Calculated properties

Y4SnBi2 in I-42d, #122, In_Sn, substitution level 1/4
functional: DFT-HSE06
density of states within about 0.4 eV of the Fermi level: 0.779 states/eV per atom

Pt4Cu in I4/m
functional: DFT-r2SCAN
density of states within about 0.4 eV of the Fermi level: 1.045 states/eV per atom
shear modulus (Hill average): 64.71 GPa
Young's modulus (Hill average): 178.7 GPa
elastic constant C11: 315.2 GPa
elastic constant C12: 201.6 GPa
elastic constant C13: 228.3 GPa